- Cd2GaF7 (space group C2/m): HSE06 HSE06 Fermi surface complexity factor for electrons 1, me* (HSE06, lightest direction) 0.41 m₀, maximum eigenvalue of the electron effective mass tensor at the HSE06 level 0.53 m₀, minimum vertical separation between the two lowest conduction bands near the CBM (HSE06) 2.79 eV, assured electron complexity factor (HSE06) 1, assured HSE06 electron DOS effective mass 0.46 m₀
- trigonal Al1 C2 N1 Si2 (space group P3m1, trigonal): HSE06 HSE06 Fermi surface complexity factor for electrons 3.3, me* (HSE06, lightest direction) 0.31 m₀, maximum eigenvalue of the electron effective mass tensor at the HSE06 level 0.48 m₀, minimum vertical separation between the two lowest conduction bands near the CBM (HSE06) 1.05 eV, assured electron complexity factor (HSE06) 3.3, assured HSE06 electron DOS effective mass 0.78 m₀
- hexagonal Al1 As2 Ga1 Ge1 Si1 (space group P6_3mc, hexagonal): HSE06 HSE06 Fermi surface complexity factor for electrons 14.6, me* (HSE06, lightest direction) 0.30 m₀, maximum eigenvalue of the electron effective mass tensor at the HSE06 level 0.66 m₀, minimum vertical separation between the two lowest conduction bands near the CBM (HSE06) 0.00 eV, assured electron complexity factor (HSE06) 14.6, assured HSE06 electron DOS effective mass 2.18 m₀
- rhombohedral Ga1 Ge1 Se1 (space group R-3m, rhombohedral): HSE06 HSE06 Fermi surface complexity factor for electrons 0.9, me* (HSE06, lightest direction) 0.12 m₀, maximum eigenvalue of the electron effective mass tensor at the HSE06 level 0.13 m₀, minimum vertical separation between the two lowest conduction bands near the CBM (HSE06) 1.02 eV, assured electron complexity factor (HSE06) 0.9, assured HSE06 electron DOS effective mass 0.12 m₀
- cubic ruthenium zirconium germanide (Ru2ZrGe) (space group Fm-3m, cubic): HSE06 HSE06 Fermi surface complexity factor for electrons 11.1, me* (HSE06, lightest direction) 0.86 m₀, maximum eigenvalue of the electron effective mass tensor at the HSE06 level 0.86 m₀, minimum vertical separation between the two lowest conduction bands near the CBM (HSE06) 0.23 eV, assured electron complexity factor (HSE06) 7.6, assured HSE06 electron DOS effective mass 3.05 m₀
- P4S6 (space group F-43m): HSE06 HSE06 Fermi surface complexity factor for electrons 5.5, me* (HSE06, lightest direction) 0.60 m₀, maximum eigenvalue of the electron effective mass tensor at the HSE06 level 0.60 m₀, minimum vertical separation between the two lowest conduction bands near the CBM (HSE06) 0.08 eV, assured electron complexity factor (HSE06) 5.5, assured HSE06 electron DOS effective mass 1.88 m₀
- wurtzite zinc monoxide (space group P6_3mc, hexagonal): HSE06 HSE06 Fermi surface complexity factor for electrons 1, me* (HSE06, lightest direction) 0.25 m₀, maximum eigenvalue of the electron effective mass tensor at the HSE06 level 0.26 m₀, assured electron complexity factor (HSE06) 1, assured HSE06 electron DOS effective mass 0.25 m₀, minimum direct CB1–CB2 splitting near the CBM (HSE06, up to 5 eV) 4.61 eV
- hexagonal potassium niobium selenide (KNbSe2) (space group P6_3/mmc, hexagonal): HSE06 HSE06 Fermi surface complexity factor for electrons 8.3, me* (HSE06, lightest direction) 0.51 m₀, maximum eigenvalue of the electron effective mass tensor at the HSE06 level 1.03 m₀, minimum vertical separation between the two lowest conduction bands near the CBM (HSE06) 0.02 eV, assured electron complexity factor (HSE06) 6.9, assured HSE06 electron DOS effective mass 2.11 m₀
- monoclinic ordered GeTe0.75Se0.25 (space group P2/c, monoclinic): HSE06 HSE06 Fermi surface complexity factor for electrons 8.9, me* (HSE06, lightest direction) 0.05 m₀, maximum eigenvalue of the electron effective mass tensor at the HSE06 level 1.11 m₀, minimum vertical separation between the two lowest conduction bands near the CBM (HSE06) 0.01 eV, assured electron complexity factor (HSE06) 6.8, assured HSE06 electron DOS effective mass 0.40 m₀
- cubic zinc hexafluorostannate (space group Fm-3m, cubic): HSE06 HSE06 Fermi surface complexity factor for electrons 1, me* (HSE06, lightest direction) 0.47 m₀, maximum eigenvalue of the electron effective mass tensor at the HSE06 level 0.47 m₀, assured electron complexity factor (HSE06) 1, assured HSE06 electron DOS effective mass 0.46 m₀
- tetragonal Be4 P2 Se3 Si3 (space group P-4m2, tetragonal): HSE06 HSE06 Fermi surface complexity factor for electrons 1.7, me* (HSE06, lightest direction) 0.23 m₀, maximum eigenvalue of the electron effective mass tensor at the HSE06 level 5.47 m₀, minimum vertical separation between the two lowest conduction bands near the CBM (HSE06) 0.56 eV, assured electron complexity factor (HSE06) 1.7, assured HSE06 electron DOS effective mass 0.48 m₀